Computed values

titanium disilicide (Cmcm, orthorhombic), C49 phase (a < c < b setting), uniaxial tensile stress along [001], all other stress components relaxed | RPBE (remark: past the first instability in r2SCAN) | Cauchy stress at 15% tensile strain 22.3 GPa | Cauchy stress at 17.5% tensile strain 23.5 GPa | Cauchy stress at 20% tensile strain 24.1 GPa | Cauchy stress at 21.2% tensile strain 23.7 GPa | Cauchy stress at 22.5% tensile strain 4.69 GPa
vanadium aluminium carbide (P63/mmc, hexagonal), MAX-phase structure under uniaxial tensile stress along [2-1-10], lateral and shear stresses relaxed to zero | DFT-r2SCAN (remark: run without spin, though a magnetic state lies lower at the highest stress; past the first instability in r2SCAN) | Cauchy stress at 20% tensile strain 33.4 GPa | Cauchy stress at 22.5% tensile strain 34.2 GPa | Cauchy stress at 25% tensile strain 34.2 GPa | Cauchy stress at 27.5% tensile strain 22.2 GPa
rhodium monosilicide (P213, cubic), B20 structure, tension along [110], transverse stresses relaxed | DFT-r2SCAN | Cauchy stress at 1% tensile strain 2.51 GPa | Cauchy stress at 2.5% tensile strain 5.97 GPa | Cauchy stress at 5% tensile strain 10.9 GPa | Cauchy stress at 7.5% tensile strain 14.6 GPa | Cauchy stress at 10% tensile strain 17.4 GPa | Cauchy stress at 10.8% tensile strain 17.8 GPa
boron monophosphide (F-43m, cubic), tensile loading in the [110] direction, uniaxial stress state | RPBE | Cauchy stress at 15% tensile strain 34.6 GPa | Cauchy stress at 17.5% tensile strain 37.1 GPa | Cauchy stress at 20% tensile strain 38.9 GPa
niobium(IV) carbide (Fm-3m, cubic), tensile loading in the [111] direction, uniaxial stress state | DFT-PBEsol (remark: past the first instability in r2SCAN) | Cauchy stress at 27.5% tensile strain 76.5 GPa | Cauchy stress at 30% tensile strain 77.9 GPa | Cauchy stress at 32.5% tensile strain 78.5 GPa | Cauchy stress at 35% tensile strain 78.6 GPa | Cauchy stress at 37.5% tensile strain 77.6 GPa | Cauchy stress at 40% tensile strain 75.0 GPa
ruthenium monosilicide (Pm-3m, cubic), relaxed [111] tensile loading at a fixed hydrostatic pressure of −2 GPa, stress and strain measured from equilibrium at that pressure | DFT-r2SCAN (remark: past the first instability in r2SCAN) | Cauchy stress at 7.5% tensile strain 13.3 GPa | Cauchy stress at 10% tensile strain 16.2 GPa | Cauchy stress at 12.5% tensile strain 18.1 GPa | Cauchy stress at 15% tensile strain 19.3 GPa | Cauchy stress at 17.5% tensile strain 20.0 GPa | Cauchy stress at 20% tensile strain 20.3 GPa
cobalt monoaluminide (Pm-3m, cubic), uniaxial deformation normal to the (110) planes, Poisson effect suppressed | DFT-PBEsol | Cauchy stress at 1.2% tensile strain 4.31 GPa | Cauchy stress at 3% tensile strain 10.2 GPa | Cauchy stress at 6% tensile strain 18.4 GPa | Cauchy stress at 9% tensile strain 24.8 GPa | Cauchy stress at 12% tensile strain 29.6 GPa
molybdenum (Im-3m, cubic), periodically ordered alloy containing 1 Sb_Mo per 16 Mo lattice sites, uncharged Mo15Sb ordered cell, symmetry Pm-3m, pulled along [100] under uniaxial stress | DFT-PBEsol | Cauchy stress at 1% tensile strain 3.12 GPa | Cauchy stress at 2.5% tensile strain 7.40 GPa | Cauchy stress at 5% tensile strain 13.4 GPa | Cauchy stress at 7.5% tensile strain 18.2 GPa | Cauchy stress at 10% tensile strain 21.3 GPa | Cauchy stress at 12.5% tensile strain 22.6 GPa